DFT results

SiO2 layer on Si(110) (model no. 2), Si dangling bond (backed by three Si, a centre of the Pb family) near the interface, 2.2 Å into the Si from interface 2
functional: r2SCAN
remark: one site in one model; shallow levels aren't counted
stable charge with the Fermi level at the VBM of Si: 0.00 e
stable charge with the Fermi level at the CBM of Si: -1 e

O vacancy near the interface of Hf0.5Zr0.5O2/SiO2 on Si(001), 2.6 Å into the amorphous SiO2 from interface 3, the second interface of SiO2 with Hf0.5Zr0.5O2, at a site bonded to 1 Hf + 1 Si
functional: HISS
remark: one site in one model; shallow levels aren't counted
stable charge with the Fermi level at the VBM of Si: 2 e
stable charge with the Fermi level at the CBM of Si: 0.00 e